Calculated properties

rVV10 predicts that the (100) surface of U2Ir2Sn (P4/mbm) (11.4 Å film) has an electron work function of 3.5 eV.

DD-RSH-CAM predicts that a neutral vacant sulfur site (Va_S) (site 1 of 6) in HfTiSnS₆ (P3m1, No. 156) (36-atom cell) has a calculated largest spacing between adjacent energy levels near the Fermi level of 0.290 eV and a calculated energy gap between occupied and unoccupied states of 0.290 eV.

DFT-PBEsol predicts that Ni2Sn3 (P63/mmc) has a near-Fermi-level density of states (DOS, window half-width ≈ 0.4 eV) of 0.348 states/eV per atom.

DFT-PBEsol gives an arsenic-for-silicon substitution (As_Si) in dipalladium silicide (Fm3̄m, No. 225) (1 in 8) a substitution energy of 1.1 eV.

DFT-HSE06 gives the (11-20) surface of SrCaNF (R3m) (5.4 Å film) a calculated E_gap of 1.0 eV.

MACE-MPA-0 (machine-learned potential) gives an indium-for-zinc substitution (In_Zn) (site 2 of 2) in ordered Cd₀.₄Zn₀.₆S (C2, No. 5) (1 in 9) a substitution energy of 0.8 eV.

DFT-HSE06 gives the (110) AgCu₇ surface (P4/mmm, No. 123) (9.2 Å film) (remark: doubtful: it includes the strain energy of another functional's geometry) a specific surface energy of 1.2 J/m².

DFT-r2SCAN predicts that an aluminum-for-boron substitution (Al_B) in Sc₂Ni₆B (Fm3̄m, No. 225) (1 in 4) (remark: doubtful: the average over energy may be far from the value at the Fermi level itself, and can even change the other way) has a near-Fermi-level density of states (DOS, window half-width ≈ 0.4 eV) of 0.497 states/eV per atom.

N12 gives the neutral selenium self-interstitial (Seᵢ) in In₃Se₂ (Fdd2, No. 43) (30-atom cell) a near-Fermi-level density of states (DOS, window half-width ≈ 0.4 eV) of 0.274 states/eV per atom.

DFT-HSE06 gives the (11-20) surface of MgLa2NbO6 (R-3) (5.7 Å film) a calculated minimum direct energy gap of 0.359 eV.

DFT (LDA) gives the (101) MgY₈S₄ surface (I4/m, No. 87) (7.3 Å film) a calculated E_gap of 0.0 eV.

DFT-HSE06 gives a neutral vacant niobium site (Va_Nb) in Ti₂NbGe₂ (P4/mbm, No. 127) (40-atom cell) a near-Fermi-level density of states (DOS, window half-width ≈ 0.4 eV) of 0.433 states/eV per atom.